{"compound": "MnCa₂O₄", "space_group": "I4/mmm", "method": "r2SCAN with the gap of HSE06, with independent particles", "film k at 248 nm": 1.30, "index of refraction of the film at 248 nm": 2.31}